Calculated properties

Gd2SnO2I4 (I4/mmm) was studied in r²SCAN+rVV10, where its ¹¹⁹Sn quadrupole splitting equals 0.16 mm/s.

Cs₃Sn₂H₄F₇ (C2/m) was studied in r²SCAN+rVV10, where its ¹¹⁹Sn quadrupole splitting equals 3.80 mm/s.